First-principles data

A (010)-oriented slab of magnesium telluride (MgTe) (≈14-Å-thick layer) was studied in rMGGAC, where its calculated electronic band gap equals 3.44 eV.

The (100) surface plane of monoclinic Y2PdGe in P21/m (film 10.8 angstroms in thickness) was studied in HSE06, where its calculated electronic band gap equals 0.00 eV.